Simulation summary

* 4H-carborundum, vacancy-O pair (V(Si)–O(i)), 4H polytype, charge +1, spin 1/2, on the hexagonal site of Si, about Cs symmetry, nucleus: C with 4 Si at 1.88 to 1.89 Å, 2.88 Å from the atom with the most spin, mean of 2 alike: HSE06 (remark: a lower, rearranged state exists) isotropic HFCC for ¹³C 19.4 MHz, ¹³C anisotropic hyperfine parameter b (A∥ = a + 2b) 4.15 MHz, spin density integrated over the atom's Voronoi cell 0.039 electrons, s-projected spin magnetization within the atom's PAW sphere 0.003 electrons, l = 1 component of the spin population in the atom's PAW sphere 0.021 electrons